{"formula": "Ti3HfBe4Si4", "sg": "P2/m, no. 10", "case": "V_Si^{0} center (site 2 of 2), 24-atom supercell", "xc": "PW91", "mean density of states in a window of roughly ±0.4 eV centred on EF [states/eV per atom]": 0.431}
{"formula": "CoSe (cobalt monoselenide)", "sg": "P-3m1, no. 164", "case": "Cu_Co center, on 1 of 18 sublattice sites", "xc": "GGA-PBEsol", "mean density of states in a window of roughly ±0.4 eV centred on EF [states/eV per atom]": 0.878, "spin polarization near the Fermi level [%]": -1.15, "total spin moment per cell [μB]": 1.37, "maximum spin magnetic moment on a single atom [μB]": 0.480}
{"formula": "Ti4SSe7", "sg": "Pm", "xc": "LDA", "mean density of states in a window of roughly ±0.4 eV centred on EF [states/eV per atom]": 0.436}
{"formula": "Ti3HfSi4", "sg": "Pmmm, no. 47", "xc": "optB88-vdW", "mean density of states in a window of roughly ±0.4 eV centred on EF [states/eV per atom]": 0.562}
{"formula": "Cu3YBa2O8", "sg": "P4/mmm, no. 123", "case": "V_O^{0} center (site 3 of 3), 28-atom supercell", "xc": "GGA-PBE", "mean density of states in a window of roughly ±0.4 eV centred on EF [states/eV per atom]": 0.398}
{"formula": "SnGe6Si", "sg": "P3m1, no. 156", "case": "Ga_Si center, on 1 of 4 sublattice sites", "xc": "r²SCAN", "remark": "doubtful", "mean density of states in a window of roughly ±0.4 eV centred on EF [states/eV per atom]": 0.092}
{"formula": "Si2GeSn", "sg": "P3m1", "case": "As substituting for Ge (next to 1 Si and 3 Sn), 1 in 8", "xc": "r²SCAN", "mean density of states in a window of roughly ±0.4 eV centred on EF [states/eV per atom]": 0.129}
{"formula": "Nb2TaHf3N6", "sg": "P3m1, no. 156", "xc": "LDA", "mean density of states in a window of roughly ±0.4 eV centred on EF [states/eV per atom]": 0.301}